bcc Mo, Cr–vacancy pair (CrMo–VMo), in the lowest form on its migration path by r²SCAN (remark: a rival form or path lies close; the same calculation in PBEsol missed its lab check) -> relaxation volume -9.6 Å³
amorphous phase of In-Ga-Zn-O with 2:2:1 cation stoichiometry, Ga atom (bonded to 6 O; 3.34 Å from the defect) at interstitial H (charge -1; as a hydroxyl; nearest metals Zn at 2.4 Å, In at 2.7 Å, In at 2.8 Å, Ga at 2.9 Å and In at 3.1 Å) by LAK on r2SCAN geometries (remark: such values missed their lab check; a learned potential made the glass; metals trap two of the electrons, and in HSE06 such forms are almost never as stable as charge +1) -> quadrupole coupling C_Q of ⁷¹Ga 6.6 MHz
reactant complex of the gas-phase oxidative addition CoCp(CO) + CH3OH → CoH(CH3O)Cp(CO), triplet by ωB97X-D3(BJ) -> O-H distance (bond that the reaction breaks) 0.96 Å, O-H Mayer bond order (bond that the reaction breaks) 0.95, Co-O distance (bond that the reaction forms) 2.22 Å, Co-O Mayer bond order (bond that the reaction forms) 0.20, Co-H distance (bond that the reaction forms) 2.61 Å, Co-H Mayer bond order (bond that the reaction forms) 0.00
monoclinic HfO2 in P21/c, N-N pair (N_{i}–N_{i}), charge +2, at a 3-fold site of O, C1 symmetry, atom: one of the defect's two N, with 1 N, 1 O and 2 Hf as neighbours by r²SCAN -> on-site force constant (stiffest axis, with all other atoms held) 82.5 eV/Å², on-site force constant (middle axis, with all other atoms held) 43.9 eV/Å², on-site force constant (softest axis, with all other atoms held) 12.7 eV/Å²
non-crystalline Ga-Zn oxide of metal composition Ga:Zn = 2:1, O atom (bonded to 2 Ga and 1 Zn; 3.22 Å from the defect) at an O vacancy holding two H (charge +2; as one H on metal and a hydroxyl; the missing O was bonded to 3 Ga; nearest metals Ga at 1.6 Å, Ga at 2.0 Å, Ga at 2.3 Å, Zn at 3.1 Å and Ga at 3.2 Å) by r²SCAN (remark: such values missed their lab check; a learned potential made the glass) -> quadrupole coupling C_Q of ¹⁷O 5.50 MHz, field-gradient asymmetry η 0.27
am-InGaZnO4, Zn atom (bonded to 4 O; to 5 O without the defect; 2.13 Å from the defect) at an O vacancy (charge 0; the missing O was bonded to 1 In, 1 Ga and 2 Zn; nearest metals In at 1.7 Å, Zn at 1.9 Å, Zn at 2.1 Å, Ga at 2.6 Å and In at 3.3 Å) by r²SCAN (remark: not checked against measurements; a learned potential made the glass; with the core hole its sign may differ) -> initial-state Zn 1s binding-energy shift (relative to its element's mean in the defect-free film) 0.72 eV, initial-state Zn 1s binding-energy shift (relative to the same atom without the defect) 0.43 eV
CCO* dissociation into CO* and C* on Ir(111) by rev-vdW-DF2 -> C-C distance in the transition state (breaking bond) 1.85 Å, magnitude of the transition state's imaginary frequency (rigid slab) 449 cm-1, net Bader charge on the adsorbate in the transition state -0.48 e, zero-point correction to the forward barrier -0.06 eV
TiN(111) capped by 1 ML O in the next-layer N positions, with one in three O bearing H, reaction O-H* + HfCpCl3 → O-HfCl3* + CpH (HfCpCl3 = trichloro(cyclopentadienyl)hafnium), 0.93 nm² cell by r2SCAN+rVV10 (remark: not checked against measurements) -> reaction energy (from the separated reactants to the adsorbed products) -1.46 eV, reaction energy (from the separated reactants to the separated products) -1.06 eV, desorption energy of the gaseous product 0.40 eV
Ta_5/TiC(100) (clean surface), lowest heaped or upright form by r2SCAN+rVV10 -> shortest Ta-Ta distance within the cluster 2.59 Å, shortest distance to a surface C atom 2.06 Å, net Bader charge on the cluster 1.34 e, net Hirshfeld spin moment on the cluster 0.8 μB, adhesion energy against the free cluster frozen in this shape (positive if bound) 12.21 eV
single Bi atom on free-standing graphene with a C monovacancy by rev-vdW-DF2 on r2SCAN+rVV10 geometries (remark: the same calculation in r2SCAN+rVV10 missed its lab check) -> binding energy (at its deepest site, against the free atom, positive if bound) 4.31 eV, energy relative to the free atom (at the transition state for passing through) 2.85 eV, energy relative to an adatom on the pristine sheet (at its deepest site) -4.13 eV, energy relative to an adatom on the pristine sheet (at the transition state for passing through) 3.03 eV
cyclo[C(CH(CH3)2)CHCHC(CH2)CHCH]* → cyclo[C(C(CH3)2)CHCHC(CH2)CHCH]* + H* on Ru(0001) by rev-vdW-DF2 (remark: not checked against measurements) -> reaction energy (each species adsorbed separately) -0.25 eV
silicon–rhodium neutral-atom pair in isolation, lowest electronic state found, relative to the separate atoms by scalar-relativistic PBE0 (remark: not checked against measurements) -> interaction energy (0.5 Å apart) 1177.0 eV, interaction energy (0.6 Å apart) 671.6 eV, interaction energy (0.7 Å apart) 406.7 eV, interaction energy (0.8 Å apart) 253.6 eV, interaction energy (0.9 Å apart) 158.1 eV, interaction energy (1 Å apart) 96.35 eV